{"compound": "α-quartz SiO2(0001) with 9.7 geminal silanols per nm²", "system": "etch step (*O)2SiF2 + Cl2(g) → (*O)SiClF2 + *OCl (Cl2 breaking the Si-O back bond), 1.44 nm² cell", "method": "HSE06-D3(BJ)//r²SCAN+rVV10 with a ωB97M-V cluster correction", "remark": "not checked against measurements", "adsorption energy before reaction (negative if bound) [eV]": -0.32}
{"compound": "Si(100)-(2×1), with one H on each dimer atom", "system": "etch step (*Si)2(*SiH)SnH + HCl(g) → (*Si)2SnHCl + *SiH2 (HCl breaking the Sn-Si dimer bond; Sn in place of the reacting Si atom), 1.18 nm² cell", "method": "RPBE//r²SCAN+rVV10", "remark": "not checked against measurements", "adsorption energy before reaction (negative if bound) [eV]": 0.07, "reaction energy (from the separated reactants to the product) [eV]": -0.19}
{"compound": "(100) surface of Si0.5Ge0.5 in the 2×1 reconstruction with one H at each end of every dimer", "system": "etch step (*Si)SiF3 + HF(g) → *SiH + SiF4(g) (HF breaking the last Si-Si back bond; once the site has reacted with 2 HF), at the Si initially coordinated to three F (1.58, 1.59, 1.59 Å) and one Si (2.33 Å), cleavage of its 2.33 Å bond, 1.22 nm² surface cell", "method": "RPBE//r²SCAN+rVV10", "remark": "not checked against measurements; one random arrangement of the alloy", "adsorption energy before reaction (negative if bound) [eV]": -0.01}
{"compound": "β-Si3N4(0001) with 6.0 NH2 and 6.0 NH per nm²", "system": "reaction N-SiCl3* + NH3 → N-SiCl2(NH2)* + HCl (co-reactant's ligand exchange; following N-H* + SiCl4 → N-SiCl3* + HCl; the grafted Si is bonded to one NH of the surface), 1.50 nm² cell", "method": "rev-vdW-DF2//r²SCAN+rVV10", "remark": "not checked against measurements", "adsorption energy before reaction (negative if bound) [eV]": -0.28, "reaction energy (from the separated reactants to the separated products) [eV]": 0.28, "reaction energy (from the separated reactants to the adsorbed products, before desorption) [eV]": -0.76, "desorption energy of the gaseous product [eV]": 1.05}